{"formula": "FeVO4", "sg": "Cmcm", "xc": "DFT-r2SCAN", "theoretical least direct gap [eV]": 1.71, "measured": "FeVO4 (phase I, P-1): band gap 2.1 eV"}
{"formula": "USi2", "sg": "I41/amd", "xc": "DFT-r2SCAN", "remark": "the magnetic order is undecided", "largest atomic moment [μB]": 2.15, "magnetisation [T]": 0.00, "size of the spin polarisation at Fermi level [%]": 0.00, "lead of parallel spins over the best other order [meV per magnetic atom]": -2}
{"formula": "FePt4", "sg": "No. 87", "xc": "DFT-r2SCAN", "theoretical band gap [eV]": 0.00}
{"formula": "Mn5Ge(010) surface", "sg": "No. 65", "xc": "DFT-r2SCAN", "surface energy [J/m²]": 1.58}